First-principles data

Crystal	Space group	System	Method	Remark	Result
gallium(III) arsenide	F-43m	under a constant hydrostatic pressure of 8 GPa, in tension along [100], other stresses relaxed, stress and strain counted from the hydrostatic state	DFT-PBEsol	-	true stress at 1% elongation 0.84 GPa; true stress at 2.5% elongation 2.17 GPa; true stress at 5% elongation 4.60 GPa; true stress at 7.5% elongation 7.16 GPa; true stress at 10% elongation 9.82 GPa; true stress at 12.5% elongation 12.5 GPa
copper	Fm-3m	(111) cleavage through a layer of substitutional Pb on Cu sites, 4.52 Pb per nm² or 1 per 4 primitive cells of the plane, neutral cell, cut between atomic planes 2.06 Å apart, with Pb on the relaxed surface after cleaving	DFT-r2SCAN	-	WF (of the face with Pb) 4.09 eV
diamond cubic Si	Fd-3m	Ta on Si's site, charge -1, spin 1, about Td symmetry, nucleus: Ta with 4 Si at 2.49 Å, part of the defect and with the most spin	DFT-HSE06	transition-metal guests' couplings missed their lab check; much of the isotropic part may be the PAW potential's error; the PAW potential made test molecules' isotropic parts too large; the orbital term is left out, and may be large; the isotropic part lacks core polarization; in a test radical the isotropic part was over 25% off the all-electron value	smallest-magnitude principal value of the ¹⁸¹Ta hyperfine coupling tensor -85.9 MHz; intermediate-magnitude principal value of the ¹⁸¹Ta hyperfine coupling tensor -85.9 MHz; largest-magnitude principal value of A(¹⁸¹Ta) -85.9 MHz
W(110) (clean surface)	-	reaction AlEt3 → AlEt2* + Et* (AlEt3 = triethylaluminium) at a full inhibitor layer of aniline (bound by aniline → C6H6N* + ½ H2; 2.0 per nm²), less one molecule per cell,, 1.48 nm² cell	r2SCAN+rVV10	not checked against measurements; an unconfirmed saddle	ΔETS (vs. separated reactants) -2.42 eV; reaction barrier from the adsorbed state 0.13 eV; change in transition-state energy on inhibition, inhibited minus uninhibited, most favourable site on each surface 0.30 eV